DFT results

Within HSE06 on r2SCAN geometries, an O atom (bonded to 2 Ga and 1 Zn at 1.81 to 1.90 Å) in amorphous In-Ga-Zn oxide (In:Ga:Zn = 1:2:1) (defect-free, quenched sample 8) (remark: such values missed their lab check; a learned potential made the glass) is found to have a ¹⁷O quadrupole coupling C_Q (eQV_zz/h) of 5.82 MHz.